Computed values

formula	space group	case	theory	remark	result
corundum (alumina)	-	phosphorus replacing oxygen, charge 0, spin 1/2, about C2 symmetry, nucleus: O with 4 Al at 1.81 to 2.12 Å, 2.79 Å from the atom with the most spin, mean of 2 alike	r2SCAN on HSE06 geometries	in a test radical the isotropic part was over 25% off the all-electron value	¹⁷O isotropic hyperfine coupling constant -5.98 MHz; ¹⁷O axial hyperfine parameter b with A∥ = a + 2b -2.00 MHz
the Σ37 (743)[-111] symmetric tilt grain boundary in CsCl-type RhAl	-	-	DFT-r2SCAN	not checked against measurements; the work of separation may be too high; may not be converged; may depend on the cell's size	work of separation per unit area 3.34 J/m^2
underdense amorphous InGaZnO4 of density 5.53 g/cm³	-	In atom (bonded to 6 O; 2.95 Å from the defect) at an O vacancy holding two H (charge +2; as one H on metal and a hydroxyl; the missing O was bonded to 3 In and 1 Ga; nearest metals Ga at 1.9 Å, In at 2.3 Å, In at 2.4 Å, In at 2.6 Å and In at 3.5 Å)	LAK on r2SCAN geometries	such values missed their lab check, which had only other elements; a learned potential made the glass; includes a lasting rearrangement of the glass	quadrupole coupling constant C_Q of ¹¹⁵In -80 MHz
aluminum nitride (AlN)	P63mc, no. 186	ordered alloy with Zn on 1 of 8 Al sites, wurtzite-type, uncharged Al7ZnN8 cell in space group P3m1, under pure shear stress along [-12-10] on (10-10), remaining stresses relaxed	RPBE	not checked against measurements; the magnetic moment jumps along the path; earlier instabilities weren't tested	theoretical strength in shear τ_th (first local maximum of the Cauchy stress) 15.4 GPa; engineering shear strain γ at the ideal shear strength 24.5 %; change in ideal shear strength relative to the pure host -14.2 %
gas-phase dissociation ZnEt(SMe)⁻ → Zn(SMe)⁻ + C2H5	-	-	ωB97M-V//ωB97X-D3(BJ)	not checked against measurements	ΔE of dissociation at 0 K 1.17 eV
w-Al0.67Sc0.33N(0001) capacitor (Al(111) electrodes, shorted, V = 0)	-	8 cation planes thick, ordered alloy with zigzag chains of the rarer cation, fcc Al strained to fit the film, abrupt single-domain model, with 1/3 N added for each outermost cation at its top interface, polarized toward the top interface	HSE06 band edges on the r2SCAN+rVV10 line-up	this method missed its lab check; an electrode reconstructed	E_C − E_F at the interface that the polarisation points away from 1.19 eV; n-type Schottky barrier with polarisation pointing towards the interface 1.20 eV; hole SBH at the interface on the tail side of the polarization vector 3.03 eV; hole Schottky barrier height with polarization pointing toward the interface 3.02 eV
zinc telluride (ZnTe)	F-43m, no. 216	slip by 1/2[1-10] on (111), shuffle plane, n-type with a carrier density of 2×10²⁰ cm⁻³	LDA on r2SCAN geometries	not checked against measurements	unstable stacking-fault energy, relaxed only along the normal 720 mJ/m²
single Rh adatom on free-standing pristine graphene under 4% biaxial tensile strain	-	-	rev-vdW-DF2 on r2SCAN+rVV10 geometries	not checked against measurements	permeation barrier across the sheet, referenced to the landing site 6.64 eV
La2O3(0001) (hexagonal phase, clean surface)	-	C atom (in C6H18HfN3; bonded to 3 H and N; one of 6 alike) of the adsorbed product of the step Hf(NMe2)4 → Hf(NMe2)3* + NMe2*, θ = 0.83 nm⁻²	r2SCAN on r2SCAN+rVV10 geometries	the product may have lower forms; a little less sure, as it converged slowly	atoms-in-molecules (AIM) charge on C with the core vacancy present and its charge counted -0.74 e; Bader electron gain ΔN of the adsorbate in response to core ionization (overestimates the transferred charge) 0.18
oxidative addition PtCl2(CO)(g) + H2(g) → PtH2Cl2(CO)(g)	-	-	PBE0-D3(BJ)//ωB97X-D3(BJ)	the same calculation in ωB97M-V missed its lab check on activation energies	298 K enthalpy of the transition structure for elementary step 2 of 2 on the singlet PES relative to infinitely separated reactants -4.0 kJ mol⁻¹
gas-phase DEA pathway from GaCl(NH2) to the fragment anion NH2⁻ and its neutral counterpart GaCl	-	-	CCSD(T)//ωB97X-D3(BJ)	not checked against measurements	thermochemical threshold E_th(0 K) 0.64 eV
amorphous indium gallium oxide with an atomic In:Ga ratio of 2:1	-	Ga atom (bonded to 4 O; 2.31 Å from the defect) at interstitial H (charge +1; as a hydroxyl; nearest metals Ga at 2.3 Å, Ga at 2.5 Å, In at 2.7 Å, In at 3.1 Å and In at 3.3 Å)	LAK on r2SCAN geometries	such values missed their lab check; a learned potential made the glass; includes a lasting rearrangement of the glass	⁷¹Ga quadrupolar coupling constant C_Q -19.5 MHz